Simulation summary

Q: What does r2SCAN+rVV10 give for MgAl2S4 on ZrNI?
A: The binding energy per unit area is 13.6 meV/Å^2, the van der Waals gap is 3.68 Å and the interfacial dipole shift is -0.0176 eV.